{"formula": "bare copper(111) versus amorphous Ta2O5, OH coverage 4.7 nm⁻²", "case": "initial uptake of bis(cyclopentadienyl)dimethylhafnium with no inhibitor, precursor partial pressure 10 Pa", "xc": "transition-state theory on rev-vdW-DF2//r2SCAN+rVV10 (no better than guessing on published processes)", "remark": "this method missed its lab check on sticking probabilities; first steps on ideal surfaces, not a film's selectivity; one patch of a glass that a learned potential made; the limits are for a further step that takes 1 s or no time; the slab has a lower form; this approach missed its lab check on selectivity; uptake on Cu(111) may be too high; uptake on Ta2O5 may be too high", "lower limit of log10 of the uptake-rate ratio Cu(111)/Ta2O5 at 150 °C": -10.5, "lower limit of log10 of the uptake-rate ratio Cu(111)/Ta2O5 at 250 °C": -9.4, "lower limit of log10 of the uptake-rate ratio Cu(111)/Ta2O5 at 350 °C": -8.3, "upper bound on log10 of the uptake-rate ratio, Cu(111) to Ta2O5, at 150 °C": -6.8, "upper bound on log10 of the uptake-rate ratio, Cu(111) to Ta2O5, at 250 °C": -6.6}